Calculated properties

[PBEsol] Ga2 N3 Sc1 Zr6 in No. 12: Debye temperature from elastic wave velocities = 383.1 K
[PBEsol] Pb1 Se4 Sr3 in No. 123: Debye temperature from elastic wave velocities = 241.1 K
[PBEsol] Ge1 Li2 Mg1 Se4 in No. 82: Debye temperature from elastic wave velocities = 214.1 K
[PBEsol] Cd6 S5 Se1 in No. 157: Debye temperature from elastic wave velocities = 210.1 K
[PBEsol] Be1 Ca1 N4 Si2 in No. 82: Debye temperature from elastic wave velocities = 689.0 K
[HSE06] NaYIn2Cl6 in R3: Debye temperature from elastic wave velocities = 152.2 K
[HSE06] Hf1 Mn1 Pd1 Ti1 in No. 99: Debye temperature from elastic wave velocities = 350.7 K
[optB88-vdW] Ba2 Cl2 Si1 Sr1 in No. 71: Debye temperature from elastic wave velocities = 196.4 K
[PBEsol] P3 Se2 Te1 Y6 in No. 12: Debye temperature from elastic wave velocities = 361.5 K
[PBEsol] Ag1 V5 in No. 65: Debye temperature from elastic wave velocities = 425.3 K
[PBEsol] B2 C1 Se1 in No. 122: Debye temperature from elastic wave velocities = 947.0 K
[PET-OMat-S (machine-learned potential)] B5 N4 P1 in No. 44: Debye temperature from elastic wave velocities = 1558 K
[PBEsol] Ir2 Ru4 Ta1 W1 in No. 12: Debye temperature from elastic wave velocities = 452.9 K
[PBEsol] Ca2AuPd in P4/mmm: Debye temperature from elastic wave velocities = 227.4 K
[PBEsol] Ag1 Ba1 Ga1 Zn2 in No. 44: Debye temperature from elastic wave velocities = 189.4 K
[r2SCAN] As2 La1 Pd1 in No. 166 (remark: doubtful: it relaxed to a cell whose proportions differ from the given one's by over 8%): Debye temperature from elastic wave velocities = 138.9 K